{"formula": "aqueous-phase scission of the silicon–germanium bond in Si(OH)3-GeH3 (a molecular model for SiGe) by the HF2⁻ ion", "case": "plus 3 explicit H2O, etchant conc. 1 M, proceeding associatively", "xc": "ωB97M-V/SMD//B3LYP-D4", "remark": "this method missed its lab check; ωB97M-V's barriers for Ge and SiGe are far above those from measured etch rates", "gas-phase electronic energy component of the Gibbs free energy of activation at 25 °C [kJ mol⁻¹]": -96.9, "continuum solvation contribution to the Gibbs energy of activation at 25 °C [kJ mol⁻¹]": 71.5, "zero-point component ΔE_ZPE of the Gibbs activation energy at 25 °C [kJ mol⁻¹]": 12.4, "thermal enthalpy contribution to ΔG‡ at 25 °C [kJ mol⁻¹]": -1.3, "entropic component of the activation free energy (−TΔS, 25 °C) [kJ mol⁻¹]": 54.5}
{"formula": "amorphous InGaZnO_x (In/Ga/Zn molar ratio 3/1/1)", "case": "In atom (bonded to 6 O; to 7 O without the defect; 3.85 Å from the defect) at an O vacancy (charge +2; the missing O was bonded to 2 In and 1 Ga; nearest metals Ga at 1.9 Å, In at 2.2 Å, In at 2.2 Å, In at 3.4 Å and In at 3.8 Å)", "xc": "HSE06 on r²SCAN geometries", "remark": "such values missed their lab check, which had only other elements; a learned potential made the glass; includes a lasting rearrangement of the glass", "quadrupole coupling constant C_Q of ¹¹⁵In [MHz]": -378}
{"formula": "a-SiO2 (4.1 OH/nm²)", "case": "reaction O-[C4H12NSi]* + Hf(NO3)4 → O-Hf(NO3)3* + [C4H12NSi]NO3 at a full inhibitor layer of bis(dimethylamino)dimethylsilane (bound by SiMe2(NMe2)2 + H* → SiC4H12N* + C2H7N; 2.1 per nm²), less one molecule per cell,, surface cell area 1.45 nm²", "xc": "optB88-vdW//r²SCAN+rVV10", "remark": "not checked against measurements; one patch of a glass that a learned potential made; the reference layer relaxed to a lower form; the slab has a lower form", "transition-state energy relative to the separated reactants [eV]": 0.89, "activation barrier from the adsorbed state [eV]": 1.99, "ΔE_r for forming the adsorbed products from the non-interacting reactants [eV]": -0.32, "ΔE, separated reactants → separated products [eV]": 0.96}
{"formula": "amorphous InGaZnO_x (In/Ga/Zn molar ratio 1/1/2)", "case": "O atom (neighbours Ga at 1.86 Å (which has 4 O), Zn at 1.97 Å (4 O), In at 2.04 Å (5 O); 3.13 Å from the defect) at an O vacancy (charge 0; the missing O was bonded to 1 In and 2 Ga; nearest metals Ga at 1.5 Å, Ga at 1.6 Å, In at 2.3 Å, Zn at 3.1 Å and Ga at 3.4 Å)", "xc": "LAK on r²SCAN geometries", "remark": "such values missed their lab check; a learned potential made the glass", "nuclear quadrupole coupling constant C_Q of ¹⁷O [MHz]": 5.21, "EFG asymmetry parameter η": 0.39}
{"formula": "SnTaS2", "sg": "P6_3/mmc", "xc": "r²SCAN", "a [Å]": 3.329, "c [Å]": 17.517, "measured": "a = 3.307, c = 17.44 Å (neutron powder diffraction)"}
{"formula": "the gas-phase dissociation SnOBr⁻ → SnO + Br⁻", "xc": "ωB97M-V//ωB97X-D3(BJ)", "remark": "not checked against measurements", "D(0 K) [eV]": 1.39}
{"formula": "gas-phase reaction InCl2(NSi2H6) → InCl2 + NSi2H6", "case": "NSi2H6: disilylamido", "xc": "a collision-limit estimate on PBE0-D3(BJ)", "remark": "not checked against measurements", "log10 of the upper limit to the high-pressure-limit rate constant (s⁻¹) at 200 °C": -13.3, "log10 of the upper limit to the high-pressure-limit rate constant (s⁻¹) at 300 °C": -7.6, "log10 of the upper limit to the high-pressure-limit rate constant (s⁻¹) at 400 °C": -3.5}
{"formula": "reaction 2 MoOCl4(g) + 7/6 Si3H8(g) → MoSi2(s) + MoO2Cl2(g) + 3/2 SiCl4(g) + 14/3 H2(g)", "xc": "ωB97M(2) with measured sublimation enthalpies and rev-vdW-DF2's formation energy of the solid", "remark": "the same calculation in ωB97M-V missed its lab check", "reaction enthalpy at 298 K [eV]": -7.50}
{"formula": "the reaction CCHCCHCHCC* → CHCCHCHCC* + C* on Ru(10-11)", "xc": "harmonic transition-state theory on optB88-vdW//rev-vdW-DF2", "remark": "the same calculation in rev-vdW-DF2 missed its lab check on barriers", "lg(k_fwd/s⁻¹) at 200 °C": 2.8, "lg(k_fwd/s⁻¹) at 300 °C": 4.7, "lg(k_fwd/s⁻¹) at 400 °C": 6.0, "log10 of the reverse rate constant in s⁻¹ at 300 °C, per site at unit coverages": -1.1}
{"formula": "baddeleyite-type HfO2", "case": "H–N defect pair (H_{i}–N_{i}), spin state with total moment 0 μB for defect charge 0 and 1 μB for defect charge -1", "xc": "HISS", "remark": "a lower electronic state was found; one charge is never the lowest (negative U); such values missed their lab check", "relaxation energy in charge state 0, from the equilibrium geometry of charge state -1 [eV]": 3.36, "electron–phonon coupling strength (Huang–Rhys factor) in charge state 0, from the geometry of charge state -1": 54, "1D effective phonon energy ħΩ, charge 0, 0/-1 CCD [meV]": 61, "1D effective phonon energy ħΩ, charge -1, 0/-1 CCD [meV]": 38}
{"formula": "CuAuSn", "sg": "I4/mmm", "xc": "HSE", "remark": "not checked against measurements", "product of bulk resistivity and electron mean free path for current along a, with constant mean free path [×10⁻¹⁶ Ω m²]": 9.19, "ρλ along the c axis at constant λ [×10⁻¹⁶ Ω m²]": 15.9, "directionally averaged resistivity–mean free path product, constant-λ approximation [×10⁻¹⁶ Ω m²]": 10.7}
{"formula": "gaseous YFCl2", "case": "name: dichlorofluoroyttrium", "xc": "binary-encounter-Bethe (BEB) theory on Hartree-Fock orbitals with an ωB97M-V threshold", "remark": "not checked against measurements; Hartree-Fock's electronic state may differ from DFT's", "total electron ionization cross section at 12 eV [Å²]": 0.0422, "total electron ionization cross section at 15 eV [Å²]": 1.31, "total electron ionization cross section at 20 eV [Å²]": 3.90, "total electron ionization cross section at 30 eV [Å²]": 7.25, "total electron ionization cross section at 50 eV [Å²]": 10.0, "total electron ionization cross section at 70 eV [Å²]": 10.7}
{"formula": "gaseous PFBr", "case": "name: bromofluorophosphorus", "xc": "ωB97M-V//ωB97X-D3(BJ)", "remark": "not checked against measurements", "vertical ionization energy [eV]": 8.71, "adiabatic ionization energy [eV]": 8.51, "EA (vertical) [eV]": 1.11, "adiabatic electron affinity [eV]": 1.36, "first VDE of the corresponding monoanion [eV]": 1.56}
{"formula": "tetragonal P4mm KNbO3(001) slab between two Ir-terminated IrAl(001) contacts held at the same potential", "case": "film: 17 cation layers, termination: KO, electrodes: IrAl (CsCl prototype) strained to the film, model: abrupt single-domain", "xc": "r²SCAN+rVV10", "remark": "the same calculation in HSE06 missed its lab check; the electrode is strained by up to 6.1%; sensitive to the k-mesh; carriers spilled into the film in r2SCAN+rVV10, so barriers and fields reflect a pinned band edge, not the interface", "electron Schottky barrier height with polarization pointing away from the interface [eV]": 0.51, "Schottky barrier for electrons Φ_Bn (P toward the contact) [eV]": -0.30, "Schottky barrier for holes Φ_Bp (P away from the contact) [eV]": 1.47, "p-type Schottky barrier with polarisation pointing towards the interface [eV]": 2.27}
{"formula": "parallel-plate capacitor of wurtzite-type Al0.67Sc0.33N(0001) with both Mo(110) plates grounded", "case": "8 cation planes thick, ordered alloy with zigzag chains of the rarer cation, bcc Mo strained to fit the film, abrupt single-domain model, with 2/3 N added for each outermost cation at its top interface, at the bottom electrode", "xc": "PBEsol on r²SCAN+rVV10 geometries", "remark": "the same calculation in r2SCAN+rVV10 missed its lab check; an electrode reconstructed; includes any change in the interface's bonding", "electron barrier change ΔΦ_n upon polarization switching (away from the electrode minus toward it) [eV]": -0.27}
{"formula": "(001) superlattice composed of the perovskites SrTiO3 and BaZrO3", "case": "1 and 1 cation planes in turn, stress-free, space group Pc, pseudocubic axes a ≤ b", "xc": "PBEsol on r²SCAN+rVV10 geometries", "remark": "not checked against measurements", "average Born effective charge of Sr along the a axis [e]": 2.54, "average Z*_bb(Sr) [e]": 2.54, "mean cc component of the Born effective charge tensor of Sr [e]": 2.65, "average Born effective charge of Ba along the a axis [e]": 2.74, "average Z*_bb(Ba) [e]": 2.74, "mean cc component of the Born effective charge tensor of Ba [e]": 2.74}